Calculated properties

AuGa$_2$ (I4/mcm, no. 140) by GGA-PBE → density of states within about 0.4 eV of the Fermi level 0.346 states/eV per atom
BaSeS (Cc, no. 9) by PET-OMat-S (machine-learned potential) → shear modulus (Hill average) 11.52 GPa, Young's modulus (Hill average) 30.73 GPa
TaSiC$_2$(11-20) slab (R3m, no. 160), 9.6 Å thick by GGA-PBE → work function 4.0 eV
ScAgGe (P31m, no. 157) by r²SCAN+D3(BJ)-ATM → density of states within about 0.4 eV of the Fermi level 0.206 states/eV per atom